With PBE+D3(BJ), we obtain for rhombohedral Li2Cl3 (space group No. 167) (using the Ag2Cl3 cell parameters) a density of states within about 0.2 eV of the Fermi energy of 1.408 states/eV per atom. Calculations on Ba2SrCaTi4O12 (space group I4/mmm) (+2% biaxial strain in the (110) plane) with LDA yield a cell volume per atom of 12.0 Å³ per atom.